Computed values

crystal & case & method & remark & result \\
\hline
gas-phase protolytic ligand exchange between RuF5 and HN(CH3)2 forming Ru(N(CH3)2)F4 and HF & - & ωB97M-V//ωB97X-D3(BJ) & this method missed its lab check on activation energies & Δ‡H at 298 K (quartet path, vs. separated reactants) -106.3 kJ mol⁻¹ \\
metathesis reaction Ti(CH$_{3}$)Cl$_{3}$ + SiH(CH$_{3}$)$_{3}$ → TiH(CH$_{3}$)Cl$_{2}$ + SiCl(CH$_{3}$)$_{3}$ in the gas phase & - & ωB97M-V//ωB97X-D3(BJ) & not checked against measurements & enthalpy of the singlet transition state relative to the separated reactants at 298 K 96.9 kJ mol⁻¹ \\
SiH$_{3}$CH$_{3}$ + H$_{2}$ → SiH$_{4}$ + CH$_{4}$ (gas-phase protonolysis) & - & PW6B95-D3(BJ)//ωB97X-D3(BJ) & the same calculation in ωB97M-V missed its lab check on activation energies & enthalpy of the singlet transition state relative to the separated reactants at 298 K 299.4 kJ mol⁻¹ \\
SiH$_{2}$F$_{2}$ + H$_{2}$ → SiH$_{3}$F + HF (gas-phase protonolysis) & - & ωB97M-V//ωB97X-D3(BJ) & this method missed its lab check on activation energies & enthalpy of the singlet transition state relative to the separated reactants at 298 K 241.1 kJ mol⁻¹ \\
gas-phase protolysis NbH3Cp2 + HI → NbH2Cp2I + H2 & - & r2SCAN-D4//ωB97X-D3(BJ) & the same calculation in ωB97M-V missed its lab check on activation energies & enthalpy of the singlet transition state relative to the separated reactants at 298 K 38.2 kJ mol⁻¹ \\
gas-phase protolysis MoH2(EtCp)2 + HCOOH → MoH2(EtCp)(HCOO) + EtCpH & EtCpH: 1-ethylcyclopentadiene & r2SCAN-D4//ωB97X-D3(BJ) & the same calculation in ωB97M-V missed its lab check on activation energies; the saddle lies below the separated products & enthalpy of the singlet transition state relative to the separated reactants at 298 K 111.5 kJ mol⁻¹ \\
gas-phase oxidative addition of SiH$_{2}$Cl$_{2}$ at the rhodium complex Rh(acac)(cod) to form Rh(SiH$_{2}$Cl)(acac)(cod)Cl & acac: acetylacetonate, cod: 1,5-cyclooctadiene & PBE0-D3(BJ)//ωB97X-D3(BJ) & the same calculation in ωB97M-V missed its lab check on activation energies; a lower saddle may exist & enthalpy of the singlet transition state relative to the separated reactants at 298 K 60.2 kJ mol⁻¹ \\
gas-phase reaction CF2C(OH)CHC(CF3)OH → CF2CCHC(CF3)O + H2O & - & optB88-vdW//PBE0-D3(BJ) & the same calculation in ωB97M-V missed its lab check on main-group barriers & activation enthalpy at 298 K (one step) 151.0 kJ mol⁻¹ \\
insertion reaction Ti(CH$_{3}$)Cl$_{3}$ + SiF$_{2}$ → Ti(SiClF$_{2}$)(CH$_{3}$)Cl$_{2}$ in the gas phase & - & CCSD(T)//ωB97X-D3(BJ) & the same calculation in ωB97M-V missed its lab check on activation energies; its basis overbinds saddles with such heavy atoms, so the barrier is probably too low & enthalpy of the singlet transition state relative to the separated reactants at 298 K -0.3 kJ mol⁻¹ \\
gas-phase abstraction MoO2(acac)2 + CH3 → MoO2(CH3C(O)CHC(CH2)O)(acac) + CH4 & acac: acetylacetonate & PBE0-D3(BJ)//ωB97X-D3(BJ) & the same calculation in ωB97M-V missed its lab check on activation energies & H(TS) − H(separated reactants) at 298 K on the doublet (S = 1/2) surface 17.5 kJ mol⁻¹ \\
Al(C$_{2}$H$_{5}$)F$_{2}$ + HF → AlF$_{3}$ + C$_{2}$H$_{6}$ (gas-phase protonolysis) & - & r2SCAN-D4//ωB97X-D3(BJ) & the same calculation in ωB97M-V missed its lab check on activation energies & enthalpy of the singlet transition state relative to the separated reactants at 298 K -41.1 kJ mol⁻¹ \\
the gas-phase oxidative addition Ir(Me-amd)(CO) + CH3CH2I → Ir(Me-amd)(C2H5)I(CO) & Me-amd: N,N'-dimethylacetamidinate & PBE0-D3(BJ)//ωB97X-D3(BJ) & the same calculation in ωB97M-V missed its lab check on activation energies; backside and radical paths weren't searched & enthalpy of the singlet transition state relative to the separated reactants at 298 K -65.0 kJ mol⁻¹ \\